DFT results

[r2SCAN] Ag5Al [P-62m], (10-10) surface, 17.1 Å film: theoretical Eg = 0.00 eV
[HSE06] Mn4Rh4Co3IrSi4 [P-43m]: theoretical Eg = 0.00 eV
[r2SCAN] VRhAs, (100) film, about 12 Å thick, with P for the outermost As: theoretical Eg = 0.00 eV
[BLYP] B2 CoAl [Pm-3m]: theoretical Eg = 0.00 eV; vs experiment: band gap 0 eV (metallic, no gap)
[HISS] YPd2Au8, (100)-oriented slab, ≈7-Å-thick layer with the outermost Au substituted by Li, indices in the ordered crystal's lattice basis: theoretical Eg = 0.00 eV
[LDA] MgYAu2 [P63/mmc], (10-10) surface, 4.0 Å film: theoretical Eg = 0.00 eV
[HSE06] ThZr2O6 [C2/m]: theoretical Eg = 6.14 eV
[HISS+SOC] Sc2Pt2Ga (100) [Immm], film thickness 8.5 Å: theoretical Eg = 0.00 eV